Simulation summary

Pb₃HgSSe₃ (Cm)
functional: PBEsol
remark: without LO-TO splitting
highest phonon wavenumber at q = 0 (without LO–TO splitting): 237 1/cm

ordered Hg₀.₇₅Zn₀.₂₅S₀.₅Se₀.₅ (Cmm2), -3% uniaxial deformation along [100], cell otherwise fixed
functional: r²SCANh
theoretical band gap: 0.62 eV

Ta-Mo-Co-Cu compound TaMoCo₅Cu (P4/mmm)
functional: MACE-MPA-0 (machine-learned potential)
formation enthalpy: -0.04 eV atom⁻¹

Nb₄B₂GeSe (P6̄m2)
functional: MACE-MPA-0 (machine-learned potential)
lowest Γ-point phonon frequency excluding acoustic modes (imaginary reported as negative): 76.95 1/cm

Sb₂InSn (P4/mmm), biaxial ε∥ = -2%, (001) plane
functional: HSE06
theoretical band gap: 0.00 eV

Sr-Au-Ga compound Sr₂AuGa (R3m)
functional: HSE06
theoretical band gap: 0.00 eV

trirutile-type Li₂TiF₆, at 9 GPa
functional: M08-HX
theoretical lowest direct band-gap energy E_dir: 10.86 eV

D019 Fe₃Ga (P6₃/mmc), biaxial ε∥ = +1.5%, (0001) plane
functional: r2SCAN
DOS near EF (about ±0.2 eV): 0.553 states/eV per atom
spin polarization P close to the Fermi level: -24.87 %
maximum atom-resolved spin moment: 2.543 μ_B
experimental value: unstrained Fe3Ga (Fm-3m): ordered moment = 2.18 μB (for Fe, 298 K, site D)

ordered Mg₀.₅Cd₀.₅Te₀.₂₅Se₀.₇₅ (Cm)
functional: TASK
theoretical band gap: 2.90 eV

ordered Sn₀.₄₃₇₅Ge₀.₄₃₇₅Si₀.₁₂₅ (P3m1), biaxial ε∥ = -2%, (101̄0) plane
functional: PET-MAD-S 1.6 (machine-learned potential)
energy difference ΔE with respect to the unstrained lattice: 7.162 meV per atom
average of the two in-plane principal stresses (tension taken as positive): -2.176 GPa

Ga₃In₄As₄Sb₃ (R3m), biaxial ε∥ = -1%, (0001) plane
functional: PBEsol
energy difference ΔE with respect to the unstrained lattice: 2.180 meV per atom
average of the two in-plane principal stresses (tension taken as positive): -1.210 GPa

TaTi2 (Fd-3m)
functional: BLYP
DOS near EF (about ±0.2 eV): 2.101 states/eV per atom
spin polarization P close to the Fermi level: 2.84 %
maximum atom-resolved spin moment: 0.449 μ_B